Calculated properties

With DFT-r2SCAN, we obtain for an In atom (bonded to 5 O; 3.87 Å from the defect) at an O vacancy holding one H (charge +1; as H on metal; the missing O was bonded to 2 In and 1 Ga; nearest metals Ga at 1.9 Å, In at 2.3 Å, In at 2.6 Å, Zn at 2.8 Å and In at 3.1 Å) in amorphous InGaZnO₄ generated with a cooling rate of 270 K/ps (remark: not checked against measurements; a learned potential made the glass; without the cell's charged background, about 0.2 eV higher per unit of positive charge; with the core hole its sign may differ) an In 1s binding energy shift without final-state effects, relative to the In average in the defect-free film of 0.18 eV and an initial-state contribution to the In 1s binding energy shift, referenced to the same atom with no defect present of 0.19 eV.